First-principles data

formula	space group	case	theory	remark	result
Ga₂O₃	C2/m, No. 12	β-Ga₂O₃-type cell with a longest and b shortest, β = 104°, strain applied only perpendicular to the (010) planes, transverse dimensions held constant	r2SCAN	-	stiffness of the softest long-wavelength acoustic wave (at 6% tensile strain) 2.1 GPa
CSi	F4̄3m, No. 216	stretched along [221], otherwise unconstrained	r2SCAN	-	stiffness of the softest long-wavelength acoustic wave (at 15% tensile strain) 58.8 GPa
TaSi2	P6222	C40 structure, in tension along [0001], other stresses relaxed	r2SCAN	past the first instability in r2SCAN	stiffness of the softest long-wavelength acoustic wave (at 17.5% tensile strain) 32.9 GPa
Ru	Fm3̄m, No. 225	sheared along [100] on (001), cell otherwise free to relax	r2SCAN	-	stiffness of the softest long-wavelength acoustic wave (at 3.5% shear strain) 116.0 GPa
InP	P6₃mc, No. 186	wurtzite phase, under uniaxial tensile stress in the [0001] direction	r2SCAN	-	stiffness of the softest long-wavelength acoustic wave (at 15% tensile strain) 15.3 GPa
RuSi	Pm3̄m, No. 221	strained along the (110) plane normal, no lateral cell relaxation	r2SCAN	past the first instability in r2SCAN	stiffness of the softest long-wavelength acoustic wave (at 9% tensile strain) 36.4 GPa; stiffness of the softest long-wavelength acoustic wave (at 12% tensile strain) 24.1 GPa; stiffness of the softest long-wavelength acoustic wave (at 18% tensile strain) 7.0 GPa
Ta	Im3̄m, No. 229	sheared along [1̄1̄1] on (123), cell otherwise free to relax	r2SCAN	-	stiffness of the softest long-wavelength acoustic wave (at 10.5% shear strain) 27.8 GPa; stiffness of the softest long-wavelength acoustic wave (at 14% shear strain) 16.6 GPa
BaO₃Zr	Pm3̄m, No. 221	cubic perovskite, uniaxial tensile stress along [111], all other stress components zero	r2SCAN	past the first instability in r2SCAN	stiffness of the softest long-wavelength acoustic wave (at 7.5% tensile strain) 82.9 GPa; stiffness of the softest long-wavelength acoustic wave (at 10% tensile strain) 79.2 GPa; stiffness of the softest long-wavelength acoustic wave (at 17.5% tensile strain) 57.3 GPa; stiffness of the softest long-wavelength acoustic wave (at 27.5% tensile strain) 25.8 GPa; stiffness of the softest long-wavelength acoustic wave (at 42.5% tensile strain) -9.3 GPa